Simulation summary

WTiPd4 [P4/mmm]
functional: PET-OMAD-S (machine-learned potential)
formation energy: -0.31 eV/atom

TaAgAl [Imma, No. 74]
functional: DFT (LDA)
remark: doubtful: it includes the strain energy of another functional's geometry
formation energy: -0.03 eV/atom

PdRh2 [Immm, No. 71]
functional: MACE-MPA-0 (machine-learned potential)
formation energy: 0.08 eV/atom

ordered ZnS0.8Se0.2 [Cm, No. 8]
functional: DFT (r2SCAN)
formation energy: -0.96 eV/atom

Rb2AcYTeS3 [Pm]
functional: DFT (PBEsol)
formation energy: -1.75 eV/atom

As4Te4SeS [P2/m, No. 10]
functional: MACE-MPA-0+D3(BJ) (machine-learned potential)
formation energy: -0.06 eV/atom

LiNa2CuO2 [I4/mmm, No. 139]
functional: DFT (PBEsol)
formation energy: -1.20 eV/atom

Zr3C2 [R-3m, No. 166]
functional: MACE-MPA-0 (machine-learned potential)
formation energy: -0.76 eV/atom